Simulation summary

At the r2SCAN+rVV10 level, C12H12F5NO4Ti (space group P-1) shows a nearest neighbours (H–C) of 1.09 Å, a nearest neighbours (C–O) of 1.31 Å, a nearest neighbours (C–F) of 1.34 Å, a nearest neighbours (N–C) of 1.47 Å and a nearest neighbours (Ti–O) of 1.84 Å. According to r2SCAN, La3PdCu2In3 (space group P-62m) has a nearest neighbours (Pd–In) of 2.83 Å, a nearest neighbours (Cu–In) of 2.95 Å and a nearest neighbours (La–Cu) of 3.12 Å. At the r2SCAN level, B1 Cr2 Pt6 (space group Fm-3m) shows a nearest neighbours (Pt–B) of 2.07 Å and a nearest neighbours (Cr–Pt) of 2.85 Å. According to r2SCAN, Ba1 Mg2 Sr1 (space group Cm) has a nearest neighbours (Mg–Mg) of 3.08 Å, a nearest neighbours (Ba–Mg) of 3.76 Å and a nearest neighbours (Sr–Mg) of 3.77 Å. According to r2SCAN, NH4CsBr2 (space group I41/amd) has a nearest neighbours (N–H) of 1.02 Å, a nearest neighbours (H–Br) of 2.72 Å and a nearest neighbours (Cs–Br) of 3.54 Å. According to r2SCAN, Al4 Ca2 Cu1 Pt1 (space group Amm2) has a nearest neighbours (Cu–Al) of 2.49 Å, a nearest neighbours (Pt–Al) of 2.55 Å, a nearest neighbours (Ca–Cu) of 2.91 Å and a nearest neighbours (Ca–Pt) of 2.91 Å. At the r2SCAN level, Li6 O6 Re1 (space group P-1) shows a nearest neighbours (Re–O) of 1.87 Å and a nearest neighbours (Li–O) of 1.90 Å. According to r2SCAN+U, Ba2 Cl1 F7 Ni2 (space group P21/m) has a nearest neighbours (Ni–F) of 1.97 Å, a nearest neighbours (Ni–Cl) of 2.49 Å and a nearest neighbours (Ba–F) of 2.63 Å. According to r2SCAN+rVV10, Rb2CuVTe4 (space group Fddd) has a nearest neighbours (V–Te) of 2.51 Å, a nearest neighbours (Cu–Te) of 2.58 Å and a nearest neighbours (Rb–Te) of 3.66 Å. According to r2SCAN, Al12 Fe1 V1 (space group Amm2) has a nearest neighbours (Fe–Al) of 2.40 Å and a nearest neighbours (V–Al) of 2.50 Å. At the r2SCAN level, Na2 O3 Pb1 (space group C2/m) shows a nearest neighbours (Pb–O) of 2.20 Å and a nearest neighbours (Na–O) of 2.33 Å. According to r2SCAN, Ca3 La3 Sn4 (space group Amm2) has a nearest neighbours (Sn–Sn) of 2.90 Å, a nearest neighbours (Ca–Sn) of 3.26 Å and a nearest neighbours (La–Sn) of 3.35 Å.